According to r²SCAN, monoclinic CuMo2SbO8 (C2/c, no. 15) has a high-frequency edge of the phonon DOS of 881 cm-1, a DOS-weighted average phonon frequency ω_av of 354 cm-1, a Debye temp. (from avg. phonon frequency) of 680 K, a widest gap in the phonon density of states of 7 cm-1, a zero-point energy of 65.9 meV per atom and a specific heat at constant volume at 298 K of 0.454 J/g·K.
According to r²SCAN, PtSnSe (Pca21) has a high-frequency edge of the phonon DOS of 220 cm-1, a frequency of the highest longitudinal optical (LO) mode at the Γ point of 218 cm-1, a DOS-weighted average phonon frequency ω_av of 150 cm-1, a Debye temp. (from avg. phonon frequency) of 288 K, a widest gap in the phonon density of states of 6 cm-1 and a zero-point energy of 27.9 meV per atom.
At the r²SCAN level, trigonal CdZnSeS (P3m1, no. 156) shows a high-frequency edge of the phonon DOS of 330 cm-1, a frequency of the highest longitudinal optical (LO) mode at the Γ point of 330 cm-1, a DOS-weighted average phonon frequency ω_av of 164 cm-1, a Debye temp. (from avg. phonon frequency) of 314 K, a widest gap in the phonon density of states of 36 cm-1 and a zero-point energy of 30.4 meV per atom.
At the r²SCAN level, orthorhombic LiNb2O5 (Cmcm, no. 63) (remark: may be too low, without LO-TO splitting) shows a high-frequency edge of the phonon DOS of 789 cm-1.
At the r²SCAN level, cubic IrAsTe (P2_13, no. 198) shows a high-frequency edge of the phonon DOS of 261 cm-1, a frequency of the highest longitudinal optical (LO) mode at the Γ point of 256 cm-1, a DOS-weighted average phonon frequency ω_av of 177 cm-1, a Debye temp. (from avg. phonon frequency) of 340 K, a widest gap in the phonon density of states of 18 cm-1 and a zero-point energy of 32.9 meV per atom.
According to r²SCAN+rVV10, monoclinic C2H12ClNNa2O8P2 (P2_1/m, no. 11) has a high-frequency edge of the phonon DOS of 3698 cm-1, a frequency of the highest longitudinal optical (LO) mode at the Γ point of 3698 cm-1, a DOS-weighted average phonon frequency ω_av of 992 cm-1, a Debye temp. (from avg. phonon frequency) of 1903 K, a widest gap in the phonon density of states of 908 cm-1 and a zero-point energy of 184.5 meV per atom.
At the r²SCAN level, HfTiN2 (I41/amd) shows a high-frequency edge of the phonon DOS of 630 cm-1, a DOS-weighted average phonon frequency ω_av of 347 cm-1, a Debye temp. (from avg. phonon frequency) of 665 K, a widest gap in the phonon density of states of 176 cm-1, a zero-point energy of 64.5 meV per atom and a specific heat at constant volume at 298 K of 0.303 J/g·K.
According to r²SCAN, monoclinic OsPS (P2_1/c, no. 14) has a high-frequency edge of the phonon DOS of 513 cm-1, a DOS-weighted average phonon frequency ω_av of 306 cm-1, a Debye temp. (from avg. phonon frequency) of 587 K, a widest gap in the phonon density of states of 36 cm-1, a zero-point energy of 56.9 meV per atom and a specific heat at constant volume at 298 K of 0.243 J/g·K.
At the r²SCAN+rVV10 level, AgBiTe2 (R-3m) (remark: has imaginary modes; may be too low, without LO-TO splitting) shows a high-frequency edge of the phonon DOS of 138 cm-1.
According to r²SCAN, Gd6MoO12 (R-3) has a high-frequency edge of the phonon DOS of 749 cm-1, a DOS-weighted average phonon frequency ω_av of 309 cm-1, a Debye temp. (from avg. phonon frequency) of 592 K, a widest gap in the phonon density of states of 75 cm-1, a zero-point energy of 57.4 meV per atom and a specific heat at constant volume at 298 K of 0.312 J/g·K.
At the r²SCAN+U level, monoclinic AlMoO3 (P2_1/m, no. 11) shows a high-frequency edge of the phonon DOS of 905 cm-1, a frequency of the highest longitudinal optical (LO) mode at the Γ point of 904 cm-1, a DOS-weighted average phonon frequency ω_av of 426 cm-1, a Debye temp. (from avg. phonon frequency) of 817 K, a widest gap in the phonon density of states of 38 cm-1 and a zero-point energy of 79.2 meV per atom.
According to r²SCAN, tetragonal BaMg2Hf2O7 (I4/mmm, no. 139) has a high-frequency edge of the phonon DOS of 819 cm-1, a frequency of the highest longitudinal optical (LO) mode at the Γ point of 759 cm-1, a DOS-weighted average phonon frequency ω_av of 327 cm-1, a Debye temp. (from avg. phonon frequency) of 628 K, a widest gap in the phonon density of states of 70 cm-1 and a zero-point energy of 60.9 meV per atom.